Simulation summary

## ScCuZn (Amm2)
r2SCAN results
elastic shear modulus: 55 GPa
elastic modulus (E): 141 GPa

## CsNiInF6 (#216)
r2SCAN+U results
elastic shear modulus: 42.3 GPa
elastic modulus (E): 109 GPa